First-principles data

hydroxylated MgO(111) (13.1 bridging OH/nm²), F atom (in CF; bonded to C) of reacted CF2 (split into CHFO (with OH from the slab, with no bond to the surface) and F (on Mg)), at a coverage of 1.09/nm² / r2SCAN+rVV10 (remark: other products may be lower) / bond distance R(F–C) 1.34 Å / height relative to the topmost heavy atom of the surface before adsorption 4.0 Å
bare (0001) face of beta-Si3N4, F atom (bonded to C, and to Si of the surface) of intact adsorbed CF4, at a coverage of 0.67/nm² / r2SCAN+rVV10 (remark: the surface is metastable, as it has a lower form; at best metastable, as a reacted form is lower) / bond distance R(F–C) 1.43 Å / adsorbate–surface F–Si bond length 1.96 Å / height relative to the topmost heavy atom of the surface before adsorption 1.2 Å